compound	symmetry	case	method	remark	result
cubic boron nitride (BN)	F-43m	vanadium replacing B, charge 0, spin 1, about Td symmetry, nucleus: B with 4 N at 1.52 to 1.58 Å, 2.61 Å from the atom with the most spin, mean of 12 alike	DD-PBE0 on HSE06 geometries	-	a_iso(¹¹B) 7.12 MHz; axial part b of the boron-11 hyperfine tensor (where A∥ = a + 2b) 1.40 MHz; boron-11 quadrupole coupling constant (QCC) 0.34 MHz; N↑ − N↓ in the atom's Voronoi cell 0.010 electrons
CH₃NCH* → CH₂NCH* + H* step on a η2-CuAl(001) slab with Al/Cu termination, Miller indices referred to axes b < c < a	-	-	rev-vdW-DF2	not checked against measurements	ΔE of reaction with adsorbates at infinite separation 0.38 eV
monolayer AlSe (GaSe type) on monolayer PtSe₂, parallel-stacked, AbC AbbA	-	site order bottom to top, uppercase = anion, coherently strained layers	rev-vdW-DF2 with spin-orbit coupling	not checked against measurements	valence band edge vs. the vacuum level above the top surface (at 0.25 of the way along Γ→K) -5.320 eV; share of the VBM partial charge density in layer 1 from the bottom 78 %; share of the VBM partial charge density in layer 2 from the bottom 22 %; conduction-band minimum E_CBM at fractional position 0.48 along Γ→M, with the vacuum level above set to zero -4.260 eV; wavefunction weight on layer 1 from the bottom at the conduction band edge E_c 95 %; wavefunction weight on layer 2 from the bottom at the conduction band edge E_c 5 %
amorphous multicomponent oxide with In, Ga and Zn cations in a mole ratio of 1:3:2	-	Zn atom (bonded to 5 O; 3.56 Å from the defect) at an O vacancy (charge 0; the missing O was bonded to 1 In, 2 Ga and 1 Zn; nearest metals In at 1.6 Å, Ga at 2.0 Å, Zn at 2.1 Å, Ga at 2.2 Å and Zn at 3.6 Å)	LAK on r²SCAN geometries	such values missed their lab check; a learned potential made the glass	⁶⁷Zn NQCC (C_Q) -18.2 MHz
zircon-type ZrSiO₄	-	Hᵢ-La_{Zr} associate, charge -1, spin 1/2, about C1 symmetry, nucleus: Zr with 8 O at 2.15 to 2.36 Å, with the most spin	r²SCAN on HSE06 geometries	hardly checked against measurements for such a metal; this charge is never the stable one; the orbital term is left out, and may be large; the isotropic part lacks core polarization; in a test radical the isotropic part was over 25% off the all-electron value	axial hyperfine parameter b of ⁹¹Zr (defined by A∥ = a + 2b) 22.1 MHz
amorphous GaZnO_x (Ga/Zn = 5/1)	-	Ga atom (bonded to 4 O; 3.23 Å from the defect) at an O vacancy holding one H (charge -1; as H on metal; the missing O was bonded to 3 Ga; nearest metals Ga at 1.6 Å, Ga at 1.7 Å, Ga at 2.2 Å, Ga at 3.2 Å and Ga at 3.3 Å)	HSE06 on r²SCAN geometries	such values missed their lab check; a learned potential made the glass; metals trap two of the electrons; the sign means little, as η is near 1	⁷¹Ga quadrupole coupling C_Q (eQV_zz/h) -21.7 MHz
wurtzite AlN	P63mc	Li on Al's site, charge +1, spin 3/2, about C3v symmetry, nucleus: N with 4 Al at 1.87 to 1.94 Å, 3.13 Å from the atom with the most spin	r²SCAN on HSE06 geometries	in a test radical the isotropic part was over 25% off the all-electron value	a_iso(¹⁴N) 0.51 MHz; dipolar hyperfine coupling T of ¹⁴N (A∥ = A_iso + 2T) 0.19 MHz
pristine (001) facet of C54-type TiSi₂	-	surface Ti atom (bonded to 6 Si, and to C of the adsorbate; 0.1 Å above the adsorbate-free surface's top heavy atom) beside reacted Mo(CO)6 (split into C6MoO5 (on Si and Ti) and O (on Si and Ti)), surface coverage 0.64 nm⁻²	r²SCAN+rVV10	the thin slab distorts; the surface is metastable, as it has a lower form; other products may be lower	shortest Ti–Si bond length 2.57 Å; longest Ti–Si bond length 3.02 Å; Ti–C bond length to the adsorbate 2.23 Å
the aqueous cleavage of the Zr-N bond of ZrF3-NH2 (a cluster model of the oxidised surface of a nitride of Zr) by HCl	-	3 further explicit waters, etchant at 1 mol/L, its parts already together, a path on which the metal first binds the new group	LC-ωPBE-D3(BJ)/SMD//B3LYP-D4	this method missed its lab check; includes the metal's uptake of water; the metal may hold too few waters	ΔG of the reactant complex vs. separated reactants (25 °C) -164.6 kJ/mol; Gibbs free energy of the first transition state (Zr-Cl bond formation) relative to the separated reactants at 25 °C -132.8 kJ/mol; free energy at 25 °C of the intermediate with the bond unbroken and a new non-aqua ligand on the metal centre, relative to the isolated reactants -165.6 kJ/mol; ΔG(separated reactants → TS2) for Zr–N bond cleavage with transfer of hydrogen at 25 °C -120.9 kJ/mol; Gibbs free energy change from the separated reactants to the product complex at 25 °C -179.8 kJ/mol
gallium(III) arsenide (GaAs)	-	Hᵢ-B_{Ga} associate, charge +1, Cs symmetry, local vibrational mode: the 2nd highest of 6, shared by the defect's B and H	HSE06 at r²SCAN's lattice	the structure may be metastable in r2SCAN	harmonic vibrational frequency (64-site supercell, single k-point) 638 1/cm
HZO (HfZrO₄)	Pc	C_{O} center, O site, CN = 1 Hf + 2 Zr, ⟨d⟩ = 2.11 Å, M = 0 μB (q = 0) and 1 μB (q = -1), metastable geometry for q = -1	DD-r²SCAN + one-dimensional multiphonon theory with HSE06 coupling	one charge is never the lowest (negative U); a lower electronic state was found; one vibration describes it poorly; from an extrapolated curve; other routes probably dominate; such values missed their lab check badly, and real capture can be far faster	direct nonradiative multiphonon electron capture cross section at room temperature, initial charge state 0 5.6e-17 cm²
amorphous InZnO_x (In/Zn = 2/1)	-	Zn atom (bonded to 4 O; 3.10 Å from the defect) at two interstitial H from a split H2 (charge 0; as one H on metal and a hydroxyl; the metals nearest to either H are Zn at 1.7 Å, In at 2.1 Å, In at 2.6 Å, In at 2.8 Å and In at 2.9 Å)	HSE06 on r²SCAN geometries	such values missed their lab check; a learned potential made the glass; the sign means little, as η is near 1	⁶⁷Zn NQCC (C_Q) -17.8 MHz
amorphous Ga2O3	-	O atom (neighbours Ga at 1.85 Å (which has 5 O), Ga at 1.92 Å (4 O), Ga at 1.96 Å (4 O); 2.35 Å from the defect) at an O vacancy holding one H (charge -1; as H on metal; the missing O was bonded to 3 Ga; nearest metals Ga at 1.5 Å, Ga at 1.7 Å, Ga at 2.0 Å, Ga at 3.1 Å and Ga at 3.3 Å)	r²SCAN ΔSCF	not checked against measurements; a learned potential made the glass; metals trap two of the electrons; without the cell's charged background, about 0.2 eV higher per unit of positive charge	E_B(O 1s) − ⟨E_B(O 1s, defect-free film)⟩ -0.50 eV
tetragonal SrTiO3	I4/mcm	vacancy of Ti, net spin 0 μB at charge 0 and 1 μB at charge -1, in a metastable form at charge 0	r2SCAN	a lower electronic state was found; one charge is never the lowest (negative U); one charge would lose its carrier to a band; depends on the cell's size; may include a distortion of the host itself; such values missed their lab check	emission linewidth at 0 K for electron capture by the 0 charge state 0.41 eV
clean Ge(100)-p(2×2) surface with asymmetric dimers	-	C atom (bonded to H, 2 C and Hf; one of 5 alike) of intact adsorbed HfCp(NMe2)3, surface coverage 0.78 nm⁻²	r²SCAN on r²SCAN+rVV10 geometries	partly dissociated, with a bond stretched by over 18%	Bader atomic charge q(C) in the electronic ground state -0.17 e; peak-to-peak variation of the initial-state carbon 1s shift among like atoms 0.10 eV
the reaction Al(C2H5)2F* → Al(C2H5)2* + F* on Al/Ru-terminated RuAl(110)	-	-	r²SCAN+rVV10//rev-vdW-DF2	this method puts whole depositions too far uphill; the slab's lower magnetic state isn't used	ΔE of reaction with adsorbates at infinite separation 0.63 eV
gas-phase protolysis Ni(EtCp)2 + HI → Ni(EtCp)I + EtCpH	-	EtCpH: 1-ethylcyclopentadiene	ωB97M-V//ωB97X-D3(BJ)	this method missed its lab check on transition metals' reaction enthalpies	reaction enthalpy ΔH_r (298 K) -13.2 kJ/mol; ΔG_r at 1 bar and 100 °C -31.9 kJ/mol; ΔG_r at 1 bar and 200 °C -36.6 kJ/mol; ΔG_r at 1 bar and 300 °C -41.2 kJ/mol; ΔG_r at 1 bar and 400 °C -45.6 kJ/mol
hexagonal lanthanum(III) oxide	P-3m1	Zr_{La}-Al_{La} associate, charge 0, spin 1/2, about Cs symmetry, nucleus: Zr with 5 O at 2.05 to 2.34 Å and 1 Al at 3.12 Å, part of the defect and with the most spin	HSE06	hardly checked against measurements for such a metal; this charge is never the stable one; much of the isotropic part may be the PAW potential's error; the isotropic part is numerically unsure by about 3 MHz; the orbital term is left out, and may be large; the isotropic part lacks core polarization	A(⁹¹Zr) principal value (smallest in magnitude) -143 MHz; intermediate-magnitude principal value of the ⁹¹Zr hyperfine tensor -148 MHz; A(⁹¹Zr) principal value (largest in magnitude) -160 MHz
amorphous multicomponent oxide with In, Ga and Zn cations in a mole ratio of 1:2:1	-	O atom (neighbours Ga at 1.82 Å (which has 4 O), Zn at 2.03 Å (4 O), In at 2.11 Å (6 O)), defect-free quenched configuration #8, spectral broadening 1 eV, measured ZnO peak used as the energy calibration standard	r²SCAN with half a core hole	not checked against measurements; a learned potential made the glass	maximum cross-section σ_max of the 1st of 3 O K-edge absorption peaks 0.89 Mb; O K-edge absorption cross section at the 2nd of 3 peaks 1.09 Mb; maximum cross-section of the 3rd of 3 peaks in the O K-edge absorption spectrum 0.54 Mb
amorphous InGaO_x (In/Ga = 2/1)	-	Ga atom (bonded to 5 O; 3.46 Å from the defect) at an O vacancy holding one H (charge +1; as H on metal; the missing O was bonded to 2 In and 2 Ga; nearest metals Ga at 1.8 Å, In at 2.2 Å, Ga at 2.3 Å, In at 2.4 Å and Ga at 3.4 Å)	r2SCAN	not checked against measurements; a learned potential made the glass; the structure isn't a minimum in HSE06; without the cell's charged background, about 0.2 eV higher per unit of positive charge; with the core hole its sign may differ	ΔE_B(Ga 1s, initial state) with respect to the pristine-film Ga average -0.35 eV; defect-induced initial-state shift in the Ga 1s binding energy of the same atom 0.08 eV
Ni(NH₃)₄(H₂O)₂³⁺ (aq)	-	octahedral, S = 1/2	ωB97M-V/SMD//B3LYP-D4 with no outer waters	-	E_HOMO -11.712 eV; E(LUMO) (may correspond to a diffuse state) -2.386 eV; continuum solvation free energy ΔG_solv -1889.0 kJ/mol; dipole moment about the center of mass 2.69 D
cyclo[CCH(O)CH₂CH₂CHCHCH₂CH₂]* + O* → cyclo[CCH(O)CH₂CH₂CCHCH₂CH₂]* + OH* on Ir(100)	-	-	RPBE//rev-vdW-DF2	not checked against measurements	ΔE of reaction with adsorbates at infinite separation -0.59 eV
Si-O acid hydrolysis of Si(OH)₃-OH by H₃O⁺(aq)	-	with 4 extra explicit water molecules and 1 M etchant, via an associative route	r²SCAN-D4/SMD//B3LYP-D4	this method missed its lab check; probably too high, as the hydronium must stay beside the bond	ΔG of the reactant complex vs. separated reactants (25 °C) 20.9 kJ/mol; ΔG(INT) vs. separated reactants (adduct, 25 °C) 58.7 kJ/mol; free energy of the second transition state (Si–O bond breaking and 2 hydrogen transfers) with respect to the isolated reactants at 25 °C 60.4 kJ/mol; Gibbs free energy change from the separated reactants to the product complex at 25 °C 13.2 kJ/mol
F-43m GaP host with germanium incorporated at 3.12% of the phosphorus lattice positions (7.7×10²⁰ cm⁻³)	-	periodic charge-neutral doping, pristine r2SCAN lattice constants, SOC not included	HSE06 on r²SCAN geometries	not checked against measurements	p/N_A 1; calculated energy gap of the pure host crystal 2.262 eV